Computed values

Ca2InS2Br3 (space group C2/m)
functional: DFT (r2SCAN)
hole density-of-states effective mass: 2.18 m_0
splitting between the top two valence bands at the VBM: 0.25 eV
minimum splitting between the top two valence bands near the VBM: 0.21 eV
intralayer anisotropy factor of me* (largest/smallest): 34.7
electron effective mass along the lightest in-plane direction: 0.21 m_0

TcAlGe (space group C2/m)
functional: DFT (r2SCAN)
hole density-of-states effective mass: 1.72 m_0
splitting between the top two valence bands at the VBM: 0.55 eV
minimum splitting between the top two valence bands near the VBM: 0.43 eV
electron vs. hole anisotropy contrast: 20.4
larger of the average electron and hole effective masses: 0.58 m_0

sulvanite-type copper tantalum sulfide (space group P4̄3m, no. 215)
functional: DFT (r2SCAN)
hole density-of-states effective mass: 2.292 m_0
splitting between the top two valence bands at the VBM: 0.00 eV

BaCu2S2 (space group I4/mmm)
functional: DFT (PBE)
hole density-of-states effective mass: 5.134 m_0
splitting between the top two valence bands at the VBM: 0.00 eV

CdTe (cadmium telluride)
functional: DFT (r2SCAN)
hole density-of-states effective mass: 1.735 m_0
splitting between the top two valence bands at the VBM: 0.00 eV
larger of the average electron and hole effective masses: 0.60 m_0